DFT results

Task: estimate the vdW-DF-cx result for monoclinic Ba3MgCd2O6 (barium magnesium cadmium oxide) in C2, No. 5 (remark: doubtful: it includes the strain energy of another functional's geometry).
Answer: energy of mixing from BaMgO2 and BaCdO2 in the P3121 structure 0.866 meV/atom